compound; space group; case; theory; electronic DOS in a window of about ±0.2 eV centered on the Fermi energy [states/eV per atom]
Cu3Ni3Sn2; Fmmm; (100)-plane biaxial strain: -3%; optB88-vdW; 0.498